Computed values

[DFT-r2SCAN] GaTa4B (P4/mcc, No. 124): heat of formation = -0.48 eV/atom
[DFT-r2SCAN] Al4PdGd2Si2 (I4/mmm, No. 139): net magnetic moment μ = 1.59 μ_B/atom
[PBEsol+DMFT] Mn2CoN (P-6m2): theoretical energy gap = 0.00 eV
[r²SCAN+rVV10] Mg2Sn5ZnO8 (P4mm) (remark: doubtful: it includes the strain energy of another functional's geometry): heat of formation = -1.69 eV/atom